DFT results

| Crystal | Symmetry | Case | Theory | Remark | Result |
|---|---|---|---|---|---|
| C14H20CuF12N2O2 | No. 13 | - | HSE06+D3(BJ) | - | largest atomic spin magnetic moment 0.671 Bohr magnetons |
| Cu2Al3 | No. 164 | -0.8% biaxial strain in the (10-10) plane | GGA-PBEsol | - | volume 14.4 Å³/atom |
| cubic NaNbO3 | - | at 2 GPa | r2SCAN+D3(BJ) | doubtful | hole eff. mass (directional harmonic avg.) 1.568 m_0 |
| Ti2Nb3Ru5 | P4/mmm | +3% shear strain between [001] and [110] | TM | - | calculated energy band gap 0.00 eV |